According to SevenNet-0 (machine-learned potential), Hf$_2$Ni$_2$Sn [No. 127] (+1% axial strain in the [001] direction) has an energy relative to the unstrained cell of 0.243 meV/atom and a uniaxial stress, positive in tension of 0.436 GPa.
At the r2SCAN meta-GGA level, LaYLu2O6 [Pm] (-2% uniaxial strain along [100]) shows an energy relative to the unstrained cell of 2.444 meV/atom and a uniaxial stress, positive in tension of -2.560 GPa.
At the DFT (PBEsol) level, Hg6ZnSeTe6 [R3m] (-1% uniaxial strain along [0001]) shows an energy relative to the unstrained cell of 0.601 meV/atom and a uniaxial stress, positive in tension of -0.569 GPa.
According to SevenNet-l3i5+D3(BJ) (machine-learned potential), NaInBr$_4$ [No. 156] (-1.5% axial strain in the [11-20] direction) has an energy relative to the unstrained cell of 0.425 meV/atom and a uniaxial stress, positive in tension of -0.329 GPa.
At the PET-OMat-S (machine-learned potential) level, MnFePtNi [No. 47] (under biaxial strain of +1.5% in the (001) plane) shows an energy relative to the unstrained cell of 3.313 meV/atom and a mean in-plane stress, positive in tension of 2.541 GPa.
At the PW91 level, GaBP$_2$ [No. 156] (under biaxial strain of +2% in the (0001) plane) shows an energy relative to the unstrained cell of 9.025 meV/atom and a mean in-plane stress, positive in tension of 4.341 GPa.
According to PET-OMat-S (machine-learned potential), CoNi$_2$GeAl$_2$ [No. 99] (-1.2% axial strain in the [110] direction) has an energy relative to the unstrained cell of 0.831 meV/atom and a uniaxial stress, positive in tension of -1.792 GPa.
At the DFT (PBE) level, chalcopyrite magnesium silicon nitride (-0.75% axial strain in the [110] direction) shows an energy relative to the unstrained cell of 0.389 meV/atom and a uniaxial stress, positive in tension of -1.493 GPa.
According to DFT (PBEsol), half-Heusler TiPtSn [No. 216] (under biaxial strain of +3% in the (001) plane) has an energy relative to the unstrained cell of 21.51 meV/atom and a mean in-plane stress, positive in tension of 5.922 GPa.
According to rigid-ion Morse (force field), MgZn3O4 [P3m1] (+1.6% uniaxial strain along [1-100], other dimensions held) has an energy relative to the unstrained cell of 1.863 meV/atom and a uniaxial stress, positive in tension of 3.157 GPa.
According to SevenNet-l3i5 (machine-learned potential), layered perovskite Sr2RuO4 [I4/mmm] (-0.8% biaxial strain in the (001) plane) has an energy relative to the unstrained cell of 0.944 meV/atom and a mean in-plane stress, positive in tension of -1.402 GPa.
At the PET-OMat-S (machine-learned potential) level, CrPdOSe [No. 6] (+1.5% axial strain in the [100] direction) (remark: doubtful: it relaxed to a cell whose proportions differ from the given one's by over 8%) shows an energy relative to the unstrained cell of 1.123 meV/atom and a uniaxial stress, positive in tension of 1.290 GPa.
According to DFT (PBEsol), ordered In$_{0.5}$Ga$_{0.25}$Al$_{0.25}$As [No. 25] (under biaxial strain of +3.6% in the (010) plane, other dimensions fixed) has an energy relative to the unstrained cell of 26.87 meV/atom and a mean in-plane stress, positive in tension of 4.445 GPa.
According to RPBE, LiGaAsCl [No. 24] (under biaxial strain of -1% in the (010) plane) has an energy relative to the unstrained cell of 0.532 meV/atom and a mean in-plane stress, positive in tension of -0.338 GPa.
According to r2SCAN+rVV10, ordered Ba$_{0.5}$Sr$_{0.5}$HfO$_3$ [No. 123] (under biaxial strain of -1.5% in the (001) plane) has an energy relative to the unstrained cell of 8.980 meV/atom and a mean in-plane stress, positive in tension of -6.838 GPa.
According to PET-OMat-S (machine-learned potential), tetragonal silicon disulfide (under biaxial strain of +0.75% in the (001) plane) has an energy relative to the unstrained cell of 0.173 meV/atom and a mean in-plane stress, positive in tension of 0.160 GPa.
According to DFT (PBEsol), ordered AlP$_{0.25}$As$_{0.5}$Sb$_{0.25}$ [No. 160] (+1% axial strain in the [0001] direction) has an energy relative to the unstrained cell of 0.863 meV/atom and a uniaxial stress, positive in tension of 1.199 GPa.
At the DFT (PBEsol) level, Zn$_3$PSb [No. 25] (under biaxial strain of -1.2% in the (001) plane) (remark: doubtful) shows an energy relative to the unstrained cell of 2.155 meV/atom.
At the MACE-MPA-0 (machine-learned potential) level, alpha-HGaO2 [Pnma] (-0.75% uniaxial strain along [010]) shows an energy relative to the unstrained cell of 0.355 meV/atom and a uniaxial stress, positive in tension of -1.786 GPa.
At the DFT (PBEsol) level, ZrGe$_2$SiO$_8$ [No. 5] (under biaxial strain of +3% in the (001) plane) shows an energy relative to the unstrained cell of 1.031 meV/atom and a mean in-plane stress, positive in tension of 0.662 GPa.
According to Stillinger-Weber (force field), CdZn5S6 [Cm] (+2.4% biaxial strain in the (100) plane) has an energy relative to the unstrained cell of 8.658 meV/atom and a mean in-plane stress, positive in tension of 2.819 GPa.
According to spline MEAM (force field), face-centered cubic titanium (+0.8% axial strain in the [110] direction) has an energy relative to the unstrained cell of 0.368 meV/atom and a uniaxial stress, positive in tension of 0.817 GPa.
According to r2SCAN+rVV10, h-boron nitride (+2.4% axial strain in the [11-20] direction) has an energy relative to the unstrained cell of 13.25 meV/atom and a uniaxial stress, positive in tension of 19.89 GPa.
According to Stillinger-Weber (force field), ordered Cd$_{0.5}$Zn$_{0.5}$Se$_{0.5}$Te$_{0.5}$ [No. 25] (under biaxial strain of +2% in the (001) plane, other dimensions fixed) has an energy relative to the unstrained cell of 8.089 meV/atom and a mean in-plane stress, positive in tension of 2.244 GPa.